With DD-r2SCAN, we obtain for the complex formed by H in an interstitial position and C on the Si site in 4H-carborundum (space group P63mc) (global-minimum configuration found for each charge state) (remark: not checked against measurements) an algebraically smallest eigenvalue of Pij, the elastic dipole tensor, in the 0 charge state (positive if the crystal expands) of -13.0 eV, an intermediate eigenvalue of the elastic dipole tensor in charge state 0 (positive for lattice expansion) of -10.8 eV and a P1 in the 0 charge state (elastic dipole principal values ordered P1 ≥ P2 ≥ P3, positive for dilatation of the crystal) of 12.1 eV.

With DD-r2SCAN, we obtain for the complex formed by a F-for-O substitution and a F-for-O substitution in rock-salt magnesia (global-minimum configuration found for each charge state) (remark: not checked against measurements) an algebraically smallest eigenvalue of Pij, the elastic dipole tensor, in the 0 charge state (positive if the crystal expands) of 14.1 eV, an intermediate eigenvalue of the elastic dipole tensor in charge state 0 (positive for lattice expansion) of 14.9 eV and a P1 in the 0 charge state (elastic dipole principal values ordered P1 ≥ P2 ≥ P3, positive for dilatation of the crystal) of 22.5 eV.

With DFT-r2SCAN, we obtain for the complex formed by H in an interstitial position and a B-for-In substitution in cubic indium(III) phosphide (space group F-43m) (global-minimum configuration found for each charge state) a P_min (q = +1, EF at VBM), lowest principal value of the elastic dipole tensor Pij (P > 0 for expansion) of -10.2 eV, an intermediate principal value of the elastic dipole tensor (positive = expansive) for charge state +1, Fermi level at the VBM of -10.2 eV and a most positive principal value of the elastic dipole tensor for charge state +1, Fermi level pinned at the VBM (positive for an expansive defect) of 0.0 eV.

With DFT-HSE06, we obtain for a F-for-O substitution in hexagonal lanthanum(III) oxide (global-minimum configuration found for each charge state) (remark: not checked against measurements) a P_min (q = +1, EF at VBM), lowest principal value of the elastic dipole tensor Pij (P > 0 for expansion) of 1.7 eV, an intermediate principal value of the elastic dipole tensor (positive = expansive) for charge state +1, Fermi level at the VBM of 2.7 eV and a most positive principal value of the elastic dipole tensor for charge state +1, Fermi level pinned at the VBM (positive for an expansive defect) of 2.7 eV.

With DD-r2SCAN, we obtain for a Hg-for-Hf substitution in monoclinic hafnium dioxide (space group P21/c) (global-minimum configuration found for each charge state) (remark: not checked against measurements) a P_min (q = -2, EF at VBM), lowest principal value of the elastic dipole tensor Pij (P > 0 for expansion) of 9.7 eV, an intermediate principal value of the elastic dipole tensor (positive = expansive) for charge state -2, Fermi level at the VBM of 13.4 eV and a most positive principal value of the elastic dipole tensor for charge state -2, Fermi level pinned at the VBM (positive for an expansive defect) of 20.6 eV.

Calculations on the complex formed by a Li-for-Zn substitution and an Al-for-Zn substitution in monoclinic indium gallium zinc oxide (space group P2/m) (ordered cation sublattice, most stable configuration taken separately for each charge state) with HSEsol (remark: not checked against measurements) yield an algebraically smallest eigenvalue of Pij, the elastic dipole tensor, in the 0 charge state (positive if the crystal expands) of -10.1 eV, an intermediate eigenvalue of the elastic dipole tensor in charge state 0 (positive for lattice expansion) of -8.6 eV and a P1 in the 0 charge state (elastic dipole principal values ordered P1 ≥ P2 ≥ P3, positive for dilatation of the crystal) of -7.6 eV.

With DFT-HSE06, we obtain for a W-for-Ga substitution in CuAu-I ordered In0.5Ga0.5As (ordered alloy, ground-state structure in each charge state) (remark: not checked against measurements) a P_min (q = +1, EF at VBM), lowest principal value of the elastic dipole tensor Pij (P > 0 for expansion) of -0.4 eV, an intermediate principal value of the elastic dipole tensor (positive = expansive) for charge state +1, Fermi level at the VBM of 2.7 eV and a most positive principal value of the elastic dipole tensor for charge state +1, Fermi level pinned at the VBM (positive for an expansive defect) of 2.7 eV.

With DFT-r2SCAN, we obtain for a Re-for-Cu substitution in θ-copper dialuminide (remark: not checked against measurements) an algebraically smallest eigenvalue of Pij, the elastic dipole tensor (positive if the crystal expands) of 4.1 eV, a middle principal value of the elastic dipole tensor Pij (positive = expands the crystal) of 5.5 eV and an elastic dipole tensor, max. principal value (> 0 for expansion) of 5.5 eV.

Calculations on the complex formed by a missing N atom and a C-for-N substitution in β-trisilicon tetranitride (global-minimum configuration found for each charge state) with DFT-HSE06 (remark: the supercell may bias an open shell's anisotropy; not checked against measurements) yield a P_min (q = -1, EF at VBM), lowest principal value of the elastic dipole tensor Pij (P > 0 for expansion) of -9.3 eV, an intermediate principal value of the elastic dipole tensor (positive = expansive) for charge state -1, Fermi level at the VBM of 3.2 eV and a most positive principal value of the elastic dipole tensor for charge state -1, Fermi level pinned at the VBM (positive for an expansive defect) of 9.3 eV.

With RPBE, we obtain for an Al-for-Si substitution in B20 cobalt monosilicide (space group P213) (remark: not checked against measurements) an algebraically smallest eigenvalue of Pij, the elastic dipole tensor (positive if the crystal expands) of 2.4 eV, a middle principal value of the elastic dipole tensor Pij (positive = expands the crystal) of 2.4 eV and an elastic dipole tensor, max. principal value (> 0 for expansion) of 5.1 eV.

Calculations on O in an interstitial position in elemental silicon-I (ground-state configuration along the migration path) with DFT-PBEsol (remark: the same calculation in r2SCAN missed its lab check) yield an algebraically smallest eigenvalue of Pij, the elastic dipole tensor, in the 0 charge state (positive if the crystal expands) of 2.2 eV, an intermediate eigenvalue of the elastic dipole tensor in charge state 0 (positive for lattice expansion) of 2.3 eV and a P1 in the 0 charge state (elastic dipole principal values ordered P1 ≥ P2 ≥ P3, positive for dilatation of the crystal) of 15.7 eV.

With DFT-r2SCAN, we obtain for Cu on Ga's site next to a vacancy of As in zinc-blende GaAs (space group F-43m) (in its lowest form at each charge) a P_min (q = -1, EF at VBM), lowest principal value of the elastic dipole tensor Pij (P > 0 for expansion) of -12.6 eV, an intermediate principal value of the elastic dipole tensor (positive = expansive) for charge state -1, Fermi level at the VBM of -5.8 eV and a most positive principal value of the elastic dipole tensor for charge state -1, Fermi level pinned at the VBM (positive for an expansive defect) of -2.6 eV.

Calculations on the complex formed by a missing O atom and a N-for-O substitution in rhombohedral lanthanum aluminum oxide (space group R-3c) (ground-state configuration along the migration path) with DFT-r2SCAN (remark: rough, as the host's stress is far from linear; a rival form or path lies close; not checked against measurements) yield a P_min (q = +1, EF at VBM), lowest principal value of the elastic dipole tensor Pij (P > 0 for expansion) of -1.9 eV, an intermediate principal value of the elastic dipole tensor (positive = expansive) for charge state +1, Fermi level at the VBM of 3.1 eV and a most positive principal value of the elastic dipole tensor for charge state +1, Fermi level pinned at the VBM (positive for an expansive defect) of 4.7 eV.

With DFT-r2SCAN, we obtain for a Mo-for-Ta substitution in WC-type tantalum mononitride (remark: a doubtful electronic state; not checked against measurements) an algebraically smallest eigenvalue of Pij, the elastic dipole tensor (positive if the crystal expands) of -4.5 eV, a middle principal value of the elastic dipole tensor Pij (positive = expands the crystal) of -3.2 eV and an elastic dipole tensor, max. principal value (> 0 for expansion) of -3.2 eV.

With DD-r2SCAN, we obtain for C on O's site next to interstitial H in α-Al2O3 (space group R-3c) (in its lowest form at each charge) (remark: not checked against measurements) a P_min (q = -1, EF at VBM), lowest principal value of the elastic dipole tensor Pij (P > 0 for expansion) of 7.1 eV, an intermediate principal value of the elastic dipole tensor (positive = expansive) for charge state -1, Fermi level at the VBM of 16.1 eV and a most positive principal value of the elastic dipole tensor for charge state -1, Fermi level pinned at the VBM (positive for an expansive defect) of 18.6 eV.

With DFT-PBEsol, we obtain for a Mn-vacancy complex in fcc metallic rhodium (ground-state configuration along the migration path) (remark: a rival form or path lies close; this method missed its lab check) an algebraically smallest eigenvalue of Pij, the elastic dipole tensor (positive if the crystal expands) of -11.3 eV, a middle principal value of the elastic dipole tensor Pij (positive = expands the crystal) of -11.2 eV and an elastic dipole tensor, max. principal value (> 0 for expansion) of -10.4 eV.